DFT results

Cu1 Ga1 Ni1 Zn1 (F-43m) by DFT-r2SCAN → electrons per atom (filled shells, Ni 3d) 9.0, band centre from the Fermi level (filled shells, Ni 3d) -1.89 eV, electrons per atom (filled shells, Cu 3d) 9.7, band centre from the Fermi level (filled shells, Cu 3d) -3.76 eV, electrons per atom (filled shells, Zn 3d) 10, band centre from the Fermi level (filled shells, Zn 3d) -7.82 eV
F2 H1 K3 (Immm) by DFT-HSE06 → theoretical least direct gap 5.95 eV, theoretical band gap with spin-orbit coupling 5.37 eV
Pd8 Ta1 (I4/mmm) by DFT-r2SCAN (remark: metallic, and in good metals electrons carry most of the heat) → bulk over shear modulus 2.96, longitudinal sound speed 4.78 km/s, transverse sound speed 2.31 km/s, mean sound speed 2.59 km/s, Debye temperature 313 K, minimum lattice thermal conductivity 0.86 W/(m K)
Sr8As5Te (I-4) by r²SCAN+rVV10 → electrons per atom (filled shells, Te 5p) 5.3, band centre from the Fermi level (filled shells, Te 5p) -2.38 eV